Simulation summary

Q: What does PBEsol give for the band of the O-H stretch of OH bonded to Si (one mode per cell) at the reacting site after the step O-SiMe3* + MoO2Cl2 → O-MoO2Cl* + SiMe3Cl (earlier: SiMe3(NMe2) binds at O-H and loses NMe2 as HNMe2) on α-cristobalite SiO2(101) with 4.9 single silanols per nm² (1.6 nm² cell) (remark: not checked against measurements; the product may have lower forms)?
A: The surface-normal component of the infrared intensity per cell is 42 km/mol.

Q: What does r2SCAN ΔSCF on r2SCAN+rVV10 geometries give for a surface Ta atom (bonded to H and 3 N, and to C and Si of the adsorbate; 0.1 Å above the adsorbate-free surface's top heavy atom) beside reacted SiMe3(NMe2) (split into C4H12NSi (on Ta), CH2 (on Ta) and H (on Ta)) on bare θ-TaN(0001), ending in Ta (at a coverage of 1.12/nm²) (remark: its lab check passed, but had no case like this; the surface is metastable, as it has a lower form; its calibration, in a metal, may not carry over; other products may be lower)?
A: The BE(Ta 4f7/2) relative to the Fermi edge with single-line experimental calibration is 22.70 eV.

Q: What does r2SCAN give for Cd migration by the interstitial mechanism in TiSi2 (space group Cmcm) (axes a < c < b)?
A: The μ(Cd) in the lowest-energy state is 0 μ_B, the relaxation volume in the lowest-energy state is 28.3 Å³, the closest Cd-Si contact in the lowest-energy structure is 2.50 angstrom and the closest Cd-Ti contact in the lowest-energy structure is 2.75 angstrom.

Task: estimate the PBEsol on HSE06 geometries result for Pt on C's site in C (space group Fd-3m) (charge +1, spin 1/2, about C3v symmetry, nucleus: C with 3 C at 1.50 Å and 1 Pt at 1.86 Å, with the most spin).
Answer: carbon-13 contact hyperfine coupling 34.3 MHz, b(¹³C) (where A∥ = a + 2b) 40.1 MHz and atomic spin population (Voronoi partitioning) 0.314 electrons

Q: What does DD-PBE0 on HSE06 geometries give for a pair made of a substitutional gold atom and a substitutional selenium atom in Si (silicon) (charge +1, spin 1, about C3v symmetry, nucleus: Si with 4 Si at 2.35 to 2.36 Å, 7.71 Å from the atom with the most spin, mean of 6 alike) (remark: the ground state is unsure; the isotropic part lacks core polarization)?
A: The isotropic hyperfine constant a(²⁹Si) is -3.43 MHz and the A_dip(²⁹Si) (A∥ = A_iso + 2A_dip) is -1.11 MHz.

Task: estimate the r2SCAN + T-matrix and Boltzmann transport result for a manganese substitutional on zinc in ZnO (zinc oxide) (zero charge, 5 unpaired e⁻, directional avg.) (remark: this method missed its lab check; leaves out scattering by the defect's spin or reorientation).
Answer: κph (T = 300 K, n_def = 1 × 10¹⁷ cm⁻³) 48.1 W/m·K, phonon thermal conductivity at 300 K and a defect density of 1 × 10¹⁸ cm⁻³ 48.1 W/m·K, lattice thermal conductivity at 300 K for a defect concentration of 1 × 10¹⁹ cm⁻³ 47.8 W/m·K, lattice thermal conductivity at 300 K for a defect concentration of 1 × 10²⁰ cm⁻³ 45.7 W/m·K and lattice thermal conductivity (LTC) with 1 × 10^21 defects/cm^3 at T = 300 K 34.4 W/m·K

Q: What does r2SCAN+rVV10 give for the ligand transfer F* + Ga(CH3)3 → CH3* + GaF(CH3)2, which hands CH3 to a top Mg atom (originally bonded to 5 F) on MgF2(110) (1.58 nm² cell) (remark: this method missed its lab check on barriers; a lower path may exist; no saddle was found; the ligand ends on another atom)?
A: The energy barrier from the adsorbed state is 2.70 eV.

Q: What does r2SCAN+rVV10 give for the band of the skeletal bend at CH bonded to two C and N (mixed with the skeletal bend at N bonded to two C and Ru; rock of CH3 bonded to C; the 3rd highest in wavenumber of 3 such; one mode per cell) at the reacting site after the step SiH3(NiPr2) → SiH3* + NiPr2* on adsorbate-free Ru(0001) (computational cell 1.0 nm² in area) (remark: not checked against measurements; the product may have lower forms)?
A: The surface-normal component of the infrared intensity per cell is 0.0 km/mol.

Task: estimate the PBEsol ΔSCF on HSE06 geometries result for a Si atom (bonded to 2 O at 1.62 to 1.66 Å and 2 Si at 2.37 to 2.42 Å; 3.8 Å from the defect's centre; 2.1 Å into the Si from the interface) at a Si vacancy (charge -1; spin moment 1 μB; 2.1 Å into the Si from the interface) in a stack of SiO2/Si(001) under 1.5% biaxial tension (remark: atoms' shifts narrowly missed their lab check; one small model of the interface; the mean of any spin-split line; atoms move off their sites; the frozen core made Si's shifts 12% too large in test molecules).
Answer: binding-energy shift of the Si 2p photoemission line from its mean position in the defect-free Si interior 1.11 eV

Q: What does HISS give for a carbon substitutional on oxygen in cubic indium oxide (μ_tot(q = +6) = 0 μB, μ_tot(q = +5) = 1 μB) (remark: it has rearranged away from the named sites; one charge is never the lowest (negative U); an unsure charge correction)?
A: The total mass-weighted distortion ΔQ (+6/+5) is 3.32 amu^½ Å and the ΔR_max between charge states +6 and +5 is 0.18 angstrom.

Q: What does DD-PBE0 on HSE06 geometries give for a pair made of an aluminum substitutional on hafnium and a lanthanum substitutional on hafnium in HfZrO4 (HZO) (space group Pc, no. 7) (polar orthorhombic phase, Hf and Zr in alternate (001) planes, charge -1, spin 1/2, about C1 symmetry, nucleus: Zr with 7 O at 2.02 to 2.28 Å, 2.28 Å from the atom with the most spin) (remark: this charge is never the stable one)?
A: The ⁹¹Zr nuclear quadrupole coupling constant (NQCC) is -35.4 MHz and the atomic spin population (Voronoi partitioning) is -0.007 electrons.

Task: estimate the HSE06 ΔSCF on r2SCAN+rVV10 geometries result for a Cl atom (bonded to 2 Ga of the surface; one of 2 alike) of reacted SiCl4 (split into Cl2Si (on O) and 2 × Cl (on Ga)) on pristine β-Ga2O3(010) (at a coverage of 0.73/nm²) (remark: not checked against measurements; the surface is metastable, as it has a lower form; other products may be lower).
Answer: chemical shift ΔEb of the chlorine 2p3/2 binding energy relative to chlorine bonded to silicon in SiCl4 vapour -1.29 eV

Task: estimate the r2SCAN result for Mo at the Σ9 (114)[1-10] symmetric tilt grain boundary in bcc W (substituting for W, 4.69 solute atoms per nm²).
Answer: nearest-neighbour Mo–W spacing (minimum) 2.65 angstrom, Mo solute Bader net charge 0.42 e and segregation-induced normal expansion of the grain boundary, relative to the undecorated boundary 0.01 angstrom

Q: What does HISS give for an O vacancy with 2 N in place of 2 O beside it near the interface of amorphous HfO2 on amorphous InGaZn4O7 (0.2 Å into the amorphous HfO2 from interface 1) (remark: one site in one model; the defect moves or rebonds away from this site; a lower structure may be missing; involves a charge at which two N have bonded as N2 or its anion; its depth differs with its charge; not checked against measurements)?
A: The passivation reaction energy (negative if exothermic) exchanging atoms with N2 molecules and O2 molecules, Fermi level at mid-gap of amorphous InGaZn4O7 is 2.46 eV.

Q: What does HSE06 on r2SCAN geometries give for an H atom (neighbours Ga at 1.73 Å (which has 2 O), Zn at 1.78 Å (4 O), Zn at 2.24 Å (4 O); nearest O at 2.66 and 2.67 Å) at an O vacancy holding one H (charge 0; as H on metal; the missing O was bonded to 1 Ga and 2 Zn; nearest metals Zn at 1.6 Å, Zn at 1.8 Å, Ga at 2.2 Å, Zn at 3.3 Å and Ga at 3.3 Å) in reduced-density amorphous InGaZnO4 (ρ = 5.53 g cm⁻³) (remark: a learned potential made the glass; this form is never the stable one in HSE06)?
A: The local s spin magnetization inside the PAW sphere is 0.025 electrons.

Q: What does PBEsol ΔSCF on r2SCAN geometries give for a pair made of a magnesium substitutional on gallium and an oxygen substitutional on arsenic in GaAs (gallium arsenide) (charge -2, atom: O with 2 Ga at 1.92 Å and 1 Mg at 1.99 Å, part of the defect) (remark: such values missed their lab check; one k-point can split like atoms by about 0.3 eV; less sure, as charge may have moved towards the hole)?
A: The O 1s BE shift referenced to the oxygen-on-arsenic defect with charge +1 is -1.23 eV.